| Formula | System | Theory | Remark | Result |
|---|---|---|---|---|
| SiOCH, modeled as methylated amorphous SiO2 with 2.8 Si-CH3 and 1.4 OH per nm² | reaction O-H* + Al(iBu)3 → O-Al(iBu)2* + isobutane (Al(iBu)3 = triisobutylaluminium) at a full inhibitor layer of (dimethylamino)trimethylsilane (bound by SiMe3(NMe2) + H* → SiC3H9* + C2H7N; 0.7 per nm²), 1.45 nm² surface unit cell | r2SCAN+rVV10 | one patch of a glass that a learned potential made; the slab may have a lower form | length of the reacting H–C bond in the transition-state structure 1.54 Å; length of the reacting Al–O bond in the transition-state structure 1.96 Å; length of the reacting O–H bond in the transition-state structure 1.16 Å; length of the reacting Al–C bond in the transition-state structure 2.13 Å |
| non-crystalline HfO2 with 6.7 surface OH groups per square nanometer | reaction O-H* + ZnEt2 → O-ZnEt* + C2H6 (ZnEt2 = diethylzinc) at a full inhibitor layer of butanethiol (bound by BuSH + OH* → C4H9S* + H2O; 3.3 per nm²), 1.19 nm² surface unit cell | r2SCAN+rVV10 | one patch of a glass that a learned potential made | length of the reacting H–C bond in the transition-state structure 1.49 Å; length of the reacting Zn–O bond in the transition-state structure 2.92 Å; length of the reacting O–H bond in the transition-state structure 1.18 Å; length of the reacting Zn–C bond in the transition-state structure 2.10 Å |
| Si(100)-(2×1):OH,H (one pair per dimer, OH confined to one side of the dimer row) | reaction Si-H* + Ru(tmm)(CO)3 → Si-Ru(CO)3(tmm·H)* (Ru(tmm)(CO)3 = tricarbonyl(trimethylenemethane)ruthenium) at a full inhibitor layer of (dimethylamino)trimethylsilane (bound by SiMe3(NMe2) + H* → SiC3H9* + C2H7N; 3.4 per nm²), less one molecule per cell,, 1.18 nm² surface unit cell | r2SCAN+rVV10 | - | length of the reacting H–C bond in the transition-state structure 1.24 Å; length of the reacting Ru–Si bond in the transition-state structure 4.56 Å; length of the reacting Si–H bond in the transition-state structure 2.10 Å; length of the reacting Ru–C bond in the transition-state structure 2.75 Å |
| bare Rh(111) | reaction [C6H5N]H* + Ru(EtCp)2 → [C6H5N]Ru(EtCp)* + EtCpH (Ru(EtCp)2 = bis(ethylcyclopentadienyl)ruthenium) at a full inhibitor layer of aniline (bound by aniline → C6H6N* + ½ H2; 3.0 per nm²), less one molecule per cell,, 0.99 nm² cell | r2SCAN+rVV10 | an unconfirmed saddle; r2SCAN+rVV10's magnetism here may be an artefact | length of the reacting H–C bond in the transition-state structure 1.20 Å; length of the reacting Ru–N bond in the transition-state structure 2.01 Å; length of the reacting N–H bond in the transition-state structure 1.57 Å; minimum reacting Ru-C separation at the transition state among 5 2.13 Å; longest of 5 reacting Ru–C distances in the TS geometry 3.08 Å |